According to DFT-r2SCAN, Mn3GeC in No. 140 has a calculated E_g of 0.0 eV. At the r²SCAN+rVV10 level, LiAc2AgAs2Te in No. 160 shows a calculated E_g of 0.7 eV. According to DFT-r2SCAN, ScTi4N5 in No. 12 has a calculated E_g of 0.0 eV. According to DFT-HSE06, Li5BO4 in No. 59 has a calculated E_g of 7.3 eV. At the DFT-r2SCAN level, W3OsC4 in No. 187 shows a calculated E_g of 0.0 eV. At the r²SCAN+U level, Ca4MgFe8O17 in No. 5 shows a calculated E_g of 1.4 eV. At the DFT-r2SCAN level, Mo2N3 in No. 194 shows a calculated E_g of 0.0 eV. At the DFT-HSE06 level, BeSiAsP in No. 9 shows a calculated E_g of 1.7 eV. At the DFT-r2SCAN level, MgPtSn2 in No. 156 shows a calculated E_g of 0.0 eV. According to DFT-HSE06, RbCaScS3 in No. 11 has a calculated E_g of 2.9 eV. At the DFT-r2SCAN level, In2WO6 in No. 136 shows a calculated E_g of 2.0 eV. At the r²SCANh level, MgBeB4C4 in No. 8 shows a calculated E_g of 1.0 eV. According to r²SCAN+rVV10, Fe2NbSb in Fm-3m has a calculated E_g of 0.0 eV. At the DFT-HSE06 level, Li3YMn2Zr2N6 in No. 8 shows a calculated E_g of 2.2 eV. According to DFT-HSE06, Pb5Ti6SnO18 in No. 99 has a calculated E_g of 2.1 eV. According to DFT-r2SCAN, Ca3Y2Sb4 in No. 19 has a calculated E_g of 0.3 eV.